an antiparallel bilayer of GaSe-type AlTe on InSe with its upper layer shifted 5/12 of the cell's long diagonal from AbbA AccA stacking (sites lettered from the bottom, anions in capitals, strained to a common lattice, AbbA BaaB is at 1/3) was studied in r2SCAN+rVV10 (remark: not checked against measurements), where its energy relative to AbbA BaaB stacking equals 9.33 meV per unit cell, its interlayer spacing between the facing atomic planes equals 3.445 Å and its electrostatic potential step (vacuum above minus below) equals 104.2 mV.
Within r2SCAN+rVV10, an antiparallel bilayer of GaSe in AbbA AccA stacking (stacking order: bottom → top, anions: uppercase) (remark: not checked against measurements) is found to have an energy relative to AbbA BaaB stacking of 66.46 meV per unit cell and an interlayer spacing between the facing atomic planes of 3.958 Å.